DFT results

1. a-SiO$_{2}$ surface covered with fluorine at 4.1 atoms/nm², reaction F* + BuSH → SBu* + HF (BuSH = butanethiol), 1.45 nm² of surface per supercell: HSE06-D3(BJ)//r2SCAN+rVV10 (remark: not checked against measurements; one patch of a glass that a learned potential made; the slab has a lower form) final-state energy with products adsorbed, relative to reactants at infinite separation 0.15 eV, energy of the separated products relative to the separated reactants 0.42 eV, energy of desorption of the volatile product 0.27 eV
2. the reaction CHCH2CHC* → CCH2CHC* + H* on Ru(0001): RPBE//rev-vdW-DF2 (remark: not checked against measurements) energy change of the surface reaction, each species adsorbed on its own -0.42 eV
3. Mo(110) (clean surface), reaction Ta(NMe2)5 → Ta(NMe2)4* + NMe2* (Ta(NMe2)5 = pentakis(dimethylamido)tantalum), 1.12 nm² of surface per supercell: r2SCAN+rVV10 (remark: not checked against measurements) reaction energy before product desorption, relative to the separated reactants, with the surface annealed -3.31 eV
4. Si(111), with one H on each top Si atom, etch step (*Si)2SiCl2 → the surface without it + SiCl2(g) (SiCl2 leaving; once the site has reacted with 1 HCl), 1.15 nm² cell: RPBE//r2SCAN+rVV10 (remark: not checked against measurements) energy change of the surface reaction up to the adsorbed products, without desorption 1.83 eV